{"formula": "Cu1 Ni1 Pd2", "sg": "#225", "case": "j: 0.0, double counting: fixed, bands: r2scan, kelvin: 600", "xc": "r2SCAN+DMFT at 600 K with J = 0 eV and a fixed double counting, paramagnetic", "DMFT gap in the paramagnetic phase [eV]": 0.0, "maximum persistent local moment μ_loc (one Cartesian component, paramagnetic DMFT) [μB]": 0.74, "max. local √⟨m_z²⟩ (DMFT) [μB]": 1.02}
{"formula": "Al2 Be7 Cu1 Mn2", "sg": "#166", "case": "double counting: fixed, bands: r2scan, kelvin: 600", "xc": "r2SCAN+DMFT at 600 K with a fixed double counting, paramagnetic", "DMFT gap in the paramagnetic phase [eV]": 0.0, "maximum persistent local moment μ_loc (one Cartesian component, paramagnetic DMFT) [μB]": 0.60, "max. local √⟨m_z²⟩ (DMFT) [μB]": 2.00}
{"formula": "Ca1 Nb1 O3", "sg": "#161", "case": "double counting: following, bands: r2scan, kelvin: 600", "xc": "r2SCAN+DMFT at 600 K, paramagnetic", "DMFT gap in the paramagnetic phase [eV]": 0.0, "m*/m_band (DMFT)": 1.33, "Sommerfeld coefficient γ per formula unit from DMFT [mJ/(mol K²)]": 5.9, "maximum persistent local moment μ_loc (one Cartesian component, paramagnetic DMFT) [μB]": 0.24, "max. local √⟨m_z²⟩ (DMFT) [μB]": 1.48}
{"formula": "Mn2 Nb1 Ti1", "sg": "#225", "case": "double counting: fixed, bands: pbesol, kelvin: 600", "xc": "PBEsol+DMFT at 600 K with a fixed double counting, paramagnetic", "DMFT gap in the paramagnetic phase [eV]": 0.0, "m*/m_band (DMFT)": 1.33, "Sommerfeld coefficient γ per formula unit from DMFT [mJ/(mol K²)]": 11.3, "maximum persistent local moment μ_loc (one Cartesian component, paramagnetic DMFT) [μB]": 0.28, "max. local √⟨m_z²⟩ (DMFT) [μB]": 1.90}
{"formula": "Sr2TiVN4", "sg": "P4mm", "case": "double counting: following, bands: r2scan, kelvin: 600", "xc": "r2SCAN+DMFT at 600 K, paramagnetic", "DMFT gap in the paramagnetic phase [eV]": 0.0, "maximum persistent local moment μ_loc (one Cartesian component, paramagnetic DMFT) [μB]": 0.82, "max. local √⟨m_z²⟩ (DMFT) [μB]": 1.67}
{"formula": "Fe13 Ni3", "sg": "#38", "xc": "r2SCAN+DMFT at 600 K with a fixed double counting, paramagnetic", "DMFT gap in the paramagnetic phase [eV]": 0.0, "max. local √⟨m_z²⟩ (DMFT) [μB]": 2.45, "maximum persistent local moment μ_loc (one Cartesian component, paramagnetic DMFT) [μB]": 1.99}
{"formula": "Cr3 S4", "sg": "#141", "case": "double counting: fixed, bands: pbesol, kelvin: 300", "xc": "PBEsol+DMFT at 300 K with a fixed double counting, paramagnetic", "DMFT gap in the paramagnetic phase [eV]": 0.0, "maximum persistent local moment μ_loc (one Cartesian component, paramagnetic DMFT) [μB]": 3.88, "max. local √⟨m_z²⟩ (DMFT) [μB]": 4.00}
{"formula": "Fe1 Ga7 Mn2 N10", "sg": "#115", "case": "double counting: fixed, bands: r2scan, kelvin: 600", "xc": "r2SCAN+DMFT at 600 K with a fixed double counting, paramagnetic", "DMFT gap in the paramagnetic phase [eV]": 0.0, "maximum persistent local moment μ_loc (one Cartesian component, paramagnetic DMFT) [μB]": 1.78, "max. local √⟨m_z²⟩ (DMFT) [μB]": 2.53}
{"formula": "Al1 Mn4 Ti3", "sg": "#229", "case": "double counting: fixed, bands: pbesol, kelvin: 600", "xc": "PBEsol+DMFT at 600 K with a fixed double counting, paramagnetic", "DMFT gap in the paramagnetic phase [eV]": 0.0, "m*/m_band (DMFT)": 1.98, "Sommerfeld coefficient γ per formula unit from DMFT [mJ/(mol K²)]": 56.5, "maximum persistent local moment μ_loc (one Cartesian component, paramagnetic DMFT) [μB]": 0.86, "max. local √⟨m_z²⟩ (DMFT) [μB]": 2.09}
{"formula": "C3 Co1 La3", "sg": "#123", "case": "double counting: fixed, bands: r2scan, kelvin: 600", "xc": "r2SCAN+DMFT at 600 K with a fixed double counting, paramagnetic", "DMFT gap in the paramagnetic phase [eV]": 0.0, "m*/m_band (DMFT)": 1.39, "Sommerfeld coefficient γ per formula unit from DMFT [mJ/(mol K²)]": 21.1, "maximum persistent local moment μ_loc (one Cartesian component, paramagnetic DMFT) [μB]": 0.66, "max. local √⟨m_z²⟩ (DMFT) [μB]": 1.49}
{"formula": "Cr1 Fe3 Si2 V2", "sg": "#224", "case": "double counting: fixed, bands: pbesol, kelvin: 600", "xc": "PBEsol+DMFT at 600 K with a fixed double counting, paramagnetic", "DMFT gap in the paramagnetic phase [eV]": 0.0, "m*/m_band (DMFT)": 1.44, "Sommerfeld coefficient γ per formula unit from DMFT [mJ/(mol K²)]": 11.8, "maximum persistent local moment μ_loc (one Cartesian component, paramagnetic DMFT) [μB]": 0.31, "max. local √⟨m_z²⟩ (DMFT) [μB]": 1.90}
{"formula": "C18 Sb1 Te3 V2", "sg": "#164", "case": "double counting: fixed, bands: pbesol, kelvin: 600", "xc": "PBEsol+DMFT at 600 K with a fixed double counting, paramagnetic", "DMFT gap in the paramagnetic phase [eV]": 0.0, "m*/m_band (DMFT)": 1.91, "Sommerfeld coefficient γ per formula unit from DMFT [mJ/(mol K²)]": 40.4, "maximum persistent local moment μ_loc (one Cartesian component, paramagnetic DMFT) [μB]": 1.32, "max. local √⟨m_z²⟩ (DMFT) [μB]": 2.23}
{"formula": "Pd3 Se1", "sg": "#63", "xc": "PBEsol+DMFT at 600 K with a fixed double counting, paramagnetic", "DMFT gap in the paramagnetic phase [eV]": 0.0, "m*/m_band (DMFT)": 1.09, "Sommerfeld coefficient γ per formula unit from DMFT [mJ/(mol K²)]": 2.1, "max. local √⟨m_z²⟩ (DMFT) [μB]": 0.72, "maximum persistent local moment μ_loc (one Cartesian component, paramagnetic DMFT) [μB]": 0.02}
{"formula": "La2Fe2GaGe2Si", "sg": "P1", "case": "double counting: fixed, bands: r2scan, kelvin: 600", "xc": "r2SCAN+DMFT at 600 K with a fixed double counting, paramagnetic", "DMFT gap in the paramagnetic phase [eV]": 0.0, "maximum persistent local moment μ_loc (one Cartesian component, paramagnetic DMFT) [μB]": 1.11, "max. local √⟨m_z²⟩ (DMFT) [μB]": 2.05}
{"formula": "Li2 Mg1 Sb2 Te3 Ti3", "sg": "#186", "case": "double counting: fixed, bands: r2scan, kelvin: 600", "xc": "r2SCAN+DMFT at 600 K with a fixed double counting, paramagnetic", "DMFT gap in the paramagnetic phase [eV]": 0.0, "maximum persistent local moment μ_loc (one Cartesian component, paramagnetic DMFT) [μB]": 0.98, "max. local √⟨m_z²⟩ (DMFT) [μB]": 1.79}
{"formula": "Ca3 Mn4 Na1 Te8", "sg": "#166", "case": "double counting: fixed, bands: r2scan, kelvin: 600", "xc": "r2SCAN+DMFT at 600 K with a fixed double counting, paramagnetic", "DMFT gap in the paramagnetic phase [eV]": 0.0, "maximum persistent local moment μ_loc (one Cartesian component, paramagnetic DMFT) [μB]": 4.55, "max. local √⟨m_z²⟩ (DMFT) [μB]": 4.59}
{"formula": "Mn3AlB4", "sg": "Pmmm", "case": "double counting: fixed, bands: pbesol, kelvin: 600", "xc": "PBEsol+DMFT at 600 K with a fixed double counting, paramagnetic", "DMFT gap in the paramagnetic phase [eV]": 0.0, "maximum persistent local moment μ_loc (one Cartesian component, paramagnetic DMFT) [μB]": 1.53, "max. local √⟨m_z²⟩ (DMFT) [μB]": 2.35}
{"formula": "Cr6 Ga4 Pd1", "sg": "#36", "xc": "PBEsol+DMFT at 600 K with a fixed double counting, paramagnetic", "DMFT gap in the paramagnetic phase [eV]": 0.0, "max. local √⟨m_z²⟩ (DMFT) [μB]": 4.06, "maximum persistent local moment μ_loc (one Cartesian component, paramagnetic DMFT) [μB]": 3.89}
{"formula": "Bi1 Co1 Pb7 Pd8 Zr8", "sg": "#160", "case": "double counting: fixed, bands: r2scan, kelvin: 600", "xc": "r2SCAN+DMFT at 600 K with a fixed double counting, paramagnetic", "DMFT gap in the paramagnetic phase [eV]": 0.0, "maximum persistent local moment μ_loc (one Cartesian component, paramagnetic DMFT) [μB]": 1.00, "max. local √⟨m_z²⟩ (DMFT) [μB]": 1.50}
{"formula": "C2 Mn2 Ti1", "sg": "#164", "case": "double counting: fixed, bands: r2scan, kelvin: 600", "xc": "r2SCAN+DMFT at 600 K with a fixed double counting, paramagnetic", "DMFT gap in the paramagnetic phase [eV]": 0.0, "max. local √⟨m_z²⟩ (DMFT) [μB]": 2.26}
{"formula": "Co1 Pd7 S2", "sg": "#1", "case": "double counting: fixed, bands: pbesol, kelvin: 600", "xc": "PBEsol+DMFT at 600 K with a fixed double counting, paramagnetic", "DMFT gap in the paramagnetic phase [eV]": 0.0, "maximum persistent local moment μ_loc (one Cartesian component, paramagnetic DMFT) [μB]": 1.63, "max. local √⟨m_z²⟩ (DMFT) [μB]": 1.88}
{"formula": "CoNi3Si8", "sg": "Pm-3m", "xc": "PBEsol+DMFT at 600 K with a fixed double counting, paramagnetic", "DMFT gap in the paramagnetic phase [eV]": 0.0, "m*/m_band (DMFT)": 1.08, "Sommerfeld coefficient γ per formula unit from DMFT [mJ/(mol K²)]": 5.2, "DMFT local moment μ_loc (instantaneous) [μB]": 1.28, "long-time local moment from DMFT [μB]": 0.03}
{"formula": "Fe2 Rh3 Sn3 Ti3", "sg": "#44", "case": "double counting: fixed, bands: r2scan, kelvin: 600", "xc": "r2SCAN+DMFT at 600 K with a fixed double counting, paramagnetic", "DMFT gap in the paramagnetic phase [eV]": 0.0, "maximum persistent local moment μ_loc (one Cartesian component, paramagnetic DMFT) [μB]": 0.84, "max. local √⟨m_z²⟩ (DMFT) [μB]": 1.83}
{"formula": "monoclinic CrS", "case": "double counting: following, kelvin: 600", "xc": "PBEsol+DMFT at 600 K, paramagnetic", "DMFT gap in the paramagnetic phase [eV]": 0.0, "maximum persistent local moment μ_loc (one Cartesian component, paramagnetic DMFT) [μB]": 3.90, "max. local √⟨m_z²⟩ (DMFT) [μB]": 3.99}
{"formula": "Mn1 Ru1 Zr2", "sg": "#225", "case": "double counting: fixed, bands: pbesol, kelvin: 600", "xc": "PBEsol+DMFT at 600 K with a fixed double counting, paramagnetic", "DMFT gap in the paramagnetic phase [eV]": 0.0, "m*/m_band (DMFT)": 1.71, "Sommerfeld coefficient γ per formula unit from DMFT [mJ/(mol K²)]": 21.0, "maximum persistent local moment μ_loc (one Cartesian component, paramagnetic DMFT) [μB]": 1.10, "max. local √⟨m_z²⟩ (DMFT) [μB]": 2.21}
{"formula": "B2 Fe1 Mn2", "sg": "#127", "case": "double counting: fixed, bands: pbesol, kelvin: 600", "xc": "PBEsol+DMFT at 600 K with a fixed double counting, paramagnetic", "DMFT gap in the paramagnetic phase [eV]": 0.0, "m*/m_band (DMFT)": 3.36, "Sommerfeld coefficient γ per formula unit from DMFT [mJ/(mol K²)]": 86.7, "long-time local moment from DMFT [μB]": 1.37, "DMFT local moment μ_loc (instantaneous) [μB]": 2.32}
{"formula": "Mo2 N1", "sg": "#227", "case": "double counting: following, bands: r2scan, kelvin: 600", "xc": "r2SCAN+DMFT at 600 K, paramagnetic", "DMFT gap in the paramagnetic phase [eV]": 0.0, "m*/m_band (DMFT)": 1.10, "Sommerfeld coefficient γ per formula unit from DMFT [mJ/(mol K²)]": 4.3, "maximum persistent local moment μ_loc (one Cartesian component, paramagnetic DMFT) [μB]": 0.09, "max. local √⟨m_z²⟩ (DMFT) [μB]": 1.72, "measured": "Mo2 N1 (phase not stated): band gap 0 eV (a metal, no gap)"}
{"formula": "Ag1 Mn3", "sg": "#63", "case": "double counting: fixed, kelvin: 600", "xc": "PBEsol+DMFT at 600 K with a fixed double counting, paramagnetic", "DMFT gap in the paramagnetic phase [eV]": 0.0, "maximum persistent local moment μ_loc (one Cartesian component, paramagnetic DMFT) [μB]": 3.70, "max. local √⟨m_z²⟩ (DMFT) [μB]": 3.84}
{"formula": "VMn", "sg": "Pm-3m", "case": "double counting: fixed, bands: r2scan, kelvin: 600", "xc": "r2SCAN+DMFT at 600 K with a fixed double counting, paramagnetic", "DMFT gap in the paramagnetic phase [eV]": 0.0, "m*/m_band (DMFT)": 1.21, "maximum persistent local moment μ_loc (one Cartesian component, paramagnetic DMFT) [μB]": 0.08, "max. local √⟨m_z²⟩ (DMFT) [μB]": 1.84}
{"formula": "Mn1 Pd4 Te1", "sg": "#139", "case": "double counting: fixed, bands: r2scan, kelvin: 600", "xc": "r2SCAN+DMFT at 600 K with a fixed double counting, paramagnetic", "DMFT gap in the paramagnetic phase [eV]": 0.0, "maximum persistent local moment μ_loc (one Cartesian component, paramagnetic DMFT) [μB]": 4.10, "max. local √⟨m_z²⟩ (DMFT) [μB]": 4.18}
{"formula": "Co3 Cu3 Se8", "sg": "#166", "case": "double counting: fixed, bands: pbesol, kelvin: 600", "xc": "PBEsol+DMFT at 600 K with a fixed double counting, paramagnetic", "DMFT gap in the paramagnetic phase [eV]": 0.0, "m*/m_band (DMFT)": 1.10}
{"formula": "Be4 Co1 Ni3", "sg": "#139", "xc": "r2SCAN+DMFT at 600 K with a fixed double counting, paramagnetic", "DMFT gap in the paramagnetic phase [eV]": 0.0, "m*/m_band (DMFT)": 1.21, "Sommerfeld coefficient γ per formula unit from DMFT [mJ/(mol K²)]": 3.6, "max. local √⟨m_z²⟩ (DMFT) [μB]": 1.23, "maximum persistent local moment μ_loc (one Cartesian component, paramagnetic DMFT) [μB]": 0.04}